| Formula | Space group | Functional | Result |
|---|---|---|---|
| LaRhGe2 | Cmcm, #63 | DFT (r2SCAN) | percent change of axes for 1 percent of volume (a) 0.42; percent change of axes for 1 percent of volume (b) 0.23; percent change of axes for 1 percent of volume (c) 0.35 |
| α-Zn2V2O7 | C2/c | DFT (r2SCAN) | percent change of axes for 1 percent of volume (a) 0.78; percent change of axes for 1 percent of volume (b) 0.07; percent change of axes for 1 percent of volume (c) 0.14 |
| YPd2B2C | I4/mmm, #139 | DFT (r2SCAN) | percent change of axes for 1 percent of volume (a) 0.34; percent change of axes for 1 percent of volume (c) 0.32 |
| MnP-type IrSi | Pnma | DFT (r2SCAN) | percent change of axes for 1 percent of volume (a) 0.16; percent change of axes for 1 percent of volume (b) 0.79; percent change of axes for 1 percent of volume (c) 0.05 |
| orthorhombic Cu3AsS4 | - | DFT (r2SCAN) | percent change of axes for 1 percent of volume (a) 0.37; percent change of axes for 1 percent of volume (b) 0.34; percent change of axes for 1 percent of volume (c) 0.29 |
| Al7BN8 | Cm | DFT (r2SCAN) | percent change of axes for 1 percent of volume (a) 0.35; percent change of axes for 1 percent of volume (b) 0.34; percent change of axes for 1 percent of volume (c) 0.34 |
| TiS | P63/mmc, #194 | DFT (r2SCAN) | percent change of axes for 1 percent of volume (a) 0.41; percent change of axes for 1 percent of volume (c) 0.18 |
| Ba2AgF8 | Immm | DFT (r2SCAN) | percent change of axes for 1 percent of volume (a) 0.24; percent change of axes for 1 percent of volume (b) 0.14; percent change of axes for 1 percent of volume (c) 0.62 |
| EuGe3 | P63/mmc, #194 | DFT (r2SCAN) | percent change of axes for 1 percent of volume (a) 0.31; percent change of axes for 1 percent of volume (c) 0.38 |
| AgScTe2 | P-3m1, #164 | r2SCAN+rVV10 | percent change of axes for 1 percent of volume (a) 0.33; percent change of axes for 1 percent of volume (c) 0.34 |
| Pt2Se3 | R-3m, #166 | r2SCAN+rVV10 | percent change of axes for 1 percent of volume (a) 0.04; percent change of axes for 1 percent of volume (c) 0.91 |
| SrInAs | Pnma, #62 | r2SCAN+rVV10 | percent change of axes for 1 percent of volume (a) 0.41; percent change of axes for 1 percent of volume (b) 0.25; percent change of axes for 1 percent of volume (c) 0.34 |
| Mn3Ge | Pmmn, #59 | DFT (r2SCAN) | percent change of axes for 1 percent of volume (a) 0.31; percent change of axes for 1 percent of volume (b) 0.35; percent change of axes for 1 percent of volume (c) 0.34 |
| Sr2Sn | Pnma, #62 | DFT (r2SCAN) | percent change of axes for 1 percent of volume (a) 0.54; percent change of axes for 1 percent of volume (b) 0.20; percent change of axes for 1 percent of volume (c) 0.26 |
| BiNi2BP2O10 | P21/m, #11 | r2SCAN+U | percent change of axes for 1 percent of volume (a) 0.38; percent change of axes for 1 percent of volume (b) 0.30; percent change of axes for 1 percent of volume (c) 0.35 |
| TlYbS2 | R-3m, #166 | DFT (r2SCAN) | percent change of axes for 1 percent of volume (a) 0.32; percent change of axes for 1 percent of volume (c) 0.35 |